one adsorbed In atom on an W(100) substrate was studied in r²SCAN+rVV10 (remark: this method missed its lab check on barriers; the slab's magnetism may be an artefact), where its E_d (hopping, second easiest direction) equals 1.193 eV and its exchange-mechanism migration barrier of the adatom at the surface equals 1.746 eV.